Calculated properties

crystal & theory & remark & bond dissociation energy at 0 K [eV] \\
\hline
Ru(C$_{6}$H$_{6}$)$_{2}$ → Ru(C$_{6}$H$_{6}$) + C$_{6}$H$_{6}$ (gas phase) & ωB97M-V//ωB97X-D3(BJ) & not checked against measurements & 1.86 \\
the gas-phase dissociation AsO(OH)2 → As(OH)2 + O & B2GP-PLYP-D3(BJ)//ωB97X-D3(BJ) & not checked against measurements & 3.47 \\
gas-phase dissociation MoCl3(OtBu) → MoCl3 + OtBu & r²SCAN-D4//ωB97X-D3(BJ) & not checked against measurements & 3.56 \\
the gas-phase dissociation HfClBr2 → HfBr2 + Cl & B2GP-PLYP-D3(BJ)//ωB97X-D3(BJ) & not checked against measurements & 5.20 \\